DFT results

We ran DFT-r2SCAN on La2CuSiN4 (I-4) and found that its net spin moment is 0.12 μB per atom.
When Ca5Zr3Ge6SiTeO28 (P1) is calculated with DFT-r2SCAN, the cell volume per atom is 11.3 A^3/atom.
When Bi2RuO7 (C2/c) is calculated with r2SCAN+rVV10, the E_f is -0.94 eV atom⁻¹.
We ran DFT-HSE06 on LiBiS2 (R-3m) and found that its calculated minimum vertical gap between the valence and conduction bands is 1.99 eV.
When LaMg2AsS5 (C2) is calculated with r2SCAN+rVV10, the E_f is -1.48 eV atom⁻¹.
When Cu2RuO4 (P-1) is calculated with DFT-r2SCAN, the theoretical density is 6.21 g/cc, the energy above the convex hull of competing phases is 204 meV/atom and the cohesive energy of the solid is 4.38 eV atom⁻¹.
When V2MoO5 (P2/c) is calculated with r2SCAN+U, the net spin moment is 0.50 μB per atom.
When a MgVMo3N6(11-22) slab (P6322) is calculated with DFT-PBEsol, the electron work function is 4.44 eV.
We ran DFT-r2SCAN on a Ca4Mg3H14(11-20) slab (P-62m) and found that its E_surf is 0.70 J/m2.
When Sn2VO5 (P21/c) is calculated with r2SCAN+U+rVV10 (remark: the magnetic order is undecided), the largest local moment is 0.81 Bohr magnetons, the μ0M is 0.11 T and the FM stabilisation energy against the most favourable competing order is 0.0 meV per magnetic atom.
We ran r2SCAN+rVV10 on Mg3NTe2 (Pmm2) and found that its E_f is -0.88 eV atom⁻¹.
When a PaSc3Ir4Sb4(221) slab (P-43m) is calculated with DFT-r2SCAN, the E_surf is 1.35 J/m2.